{"compound": "MgZn3Se4", "space_group": "P-43m", "system": "Ga on Zn's site, an ordered alloy", "method": "HSE06 hybrid DFT", "closest gallium–selenium distance, charge state +1 [Å]": 2.43, "magnitude of the Ga displacement from its lattice site for defect charge +1 [Å]": 0.01}